{"formula": "2H-AlN", "case": "V_Al, charge -2, spin 1/2, about Cs symmetry, nucleus: N with 3 Al at 1.79 to 1.80 Å, 3.48 Å from the atom with the most spin, mean of 2 alike", "xc": "HSE06", "isotropic hyperfine parameter A_iso of ¹⁴N [MHz]": 2.25, "¹⁴N dipolar HFCC A_dip (A∥ = A_iso + 2A_dip) [MHz]": 1.64, "CQ(¹⁴N) [MHz]": -0.52, "η_EFG": 0.37, "N↑ − N↓ in the atom's Voronoi cell [electrons]": 0.030, "s-orbital spin population in the atom's PAW sphere [electrons]": 0.001}
{"formula": "wurtzite GaN", "case": "Ga_N, charge +1, spin 3/2, about C3v symmetry, nucleus: N with 4 Ga at 1.92 to 1.96 Å, 3.26 Å from the atom with the most spin, mean of 9 alike", "xc": "HSE06", "isotropic hyperfine parameter A_iso of ¹⁴N [MHz]": 5.27, "¹⁴N dipolar HFCC A_dip (A∥ = A_iso + 2A_dip) [MHz]": 1.29, "CQ(¹⁴N) [MHz]": 0.46, "η_EFG": 0.28, "N↑ − N↓ in the atom's Voronoi cell [electrons]": 0.073, "s-orbital spin population in the atom's PAW sphere [electrons]": 0.006}
{"formula": "beta-Si₃N₄", "sg": "P6₃/m", "case": "Zn_Si, charge 0, spin 1, about Cs symmetry, nucleus: N with 3 Si at 1.73 to 1.76 Å, 2.84 Å from the atom with the most spin, mean of 2 alike", "xc": "PBEsol on HSE06 geometries", "isotropic hyperfine parameter A_iso of ¹⁴N [MHz]": 1.87, "¹⁴N dipolar HFCC A_dip (A∥ = A_iso + 2A_dip) [MHz]": 2.51, "CQ(¹⁴N) [MHz]": -1.36, "N↑ − N↓ in the atom's Voronoi cell [electrons]": 0.094}
{"formula": "c-BN", "case": "V_B, charge -2, spin 1/2, about C3v symmetry, nucleus: N with 4 B at 1.56 to 1.59 Å, 2.44 Å from the atom with the most spin, mean of 3 alike", "xc": "PBEsol on HSE06 geometries", "remark": "not a gapped ground state in this method", "isotropic hyperfine parameter A_iso of ¹⁴N [MHz]": 5.64, "¹⁴N dipolar HFCC A_dip (A∥ = A_iso + 2A_dip) [MHz]": 1.90, "CQ(¹⁴N) [MHz]": -0.10, "N↑ − N↓ in the atom's Voronoi cell [electrons]": 0.031}
{"formula": "sinoite (Si₂N₂O)", "case": "Cu_Si, charge +1, spin 2, about C1 symmetry, nucleus: N with 2 Si at 1.74 to 1.75 Å and 1 Cu at 1.88 Å, 1.88 Å from the atom with the most spin", "xc": "PBEsol on HSE06 geometries", "isotropic hyperfine parameter A_iso of ¹⁴N [MHz]": 8.61, "¹⁴N dipolar HFCC A_dip (A∥ = A_iso + 2A_dip) [MHz]": 4.08, "CQ(¹⁴N) [MHz]": 1.59, "N↑ − N↓ in the atom's Voronoi cell [electrons]": 0.550}
{"formula": "HfSiO₄", "sg": "I4₁/amd", "case": "N_O-V_O associate, charge 0, spin 1/2, about Cs symmetry, nucleus: N with 1 Si at 1.63 Å and 2 Hf at 2.11 Å, part of the defect, 1.63 Å from the atom with the most spin", "xc": "PBEsol on HSE06 geometries", "remark": "this charge is never the stable one", "isotropic hyperfine parameter A_iso of ¹⁴N [MHz]": 14.2, "¹⁴N dipolar HFCC A_dip (A∥ = A_iso + 2A_dip) [MHz]": 6.33, "CQ(¹⁴N) [MHz]": 1.10, "N↑ − N↓ in the atom's Voronoi cell [electrons]": 0.115}
{"formula": "anatase (TiO₂)", "case": "N_O, charge +2, spin 1/2, about Cs symmetry, nucleus: N with 1 O at 1.37 Å and 3 Ti at 1.97 to 2.69 Å, part of the defect and with the most spin", "xc": "r²SCAN on HSE06 geometries", "remark": "this charge is never the stable one; in a test radical the isotropic part was over 25% off the all-electron value", "isotropic hyperfine parameter A_iso of ¹⁴N [MHz]": 49.8, "¹⁴N dipolar HFCC A_dip (A∥ = A_iso + 2A_dip) [MHz]": 38.0}
{"formula": "cubic Y₂O₃", "case": "N_O, charge 0, spin 1/2, about C1 symmetry, nucleus: N with 4 Y at 2.29 to 2.42 Å, part of the defect and with the most spin", "xc": "PBEsol on HSE06 geometries", "isotropic hyperfine parameter A_iso of ¹⁴N [MHz]": 12.0, "¹⁴N dipolar HFCC A_dip (A∥ = A_iso + 2A_dip) [MHz]": 32.1, "CQ(¹⁴N) [MHz]": 5.88, "N↑ − N↓ in the atom's Voronoi cell [electrons]": 0.776}
{"formula": "ferroelectric orthorhombic HfO₂", "case": "N_O-V_O associate, charge 0, spin 1/2, on the O site with 3 Hf at a mean 2.10 Å and the O site with 4 Hf at a mean 2.18 Å, about C1 symmetry, nucleus: N with 4 Hf at 2.07 to 2.21 Å, part of the defect, 4.47 Å from the atom with the most spin", "xc": "PBEsol on HSE06 geometries", "remark": "the electron may be partly the host's own", "isotropic hyperfine parameter A_iso of ¹⁴N [MHz]": 3.69, "¹⁴N dipolar HFCC A_dip (A∥ = A_iso + 2A_dip) [MHz]": 1.78, "N↑ − N↓ in the atom's Voronoi cell [electrons]": 0.061}
{"formula": "beta-Ga₂O₃", "case": "C_O-N_O associate, charge 0, spin 1/2, on the O site with 3 Ga at a mean 1.87 Å and the O site with 3 Ga at a mean 1.87 Å, about Cs symmetry, nucleus: N with 1 C at 1.43 Å and 3 Ga at 1.97 to 2.06 Å, part of the defect, 1.43 Å from the atom with the most spin", "xc": "r²SCAN on HSE06 geometries", "remark": "this charge is never the stable one; in a test radical the isotropic part was over 25% off the all-electron value", "isotropic hyperfine parameter A_iso of ¹⁴N [MHz]": 9.31, "¹⁴N dipolar HFCC A_dip (A∥ = A_iso + 2A_dip) [MHz]": 7.40}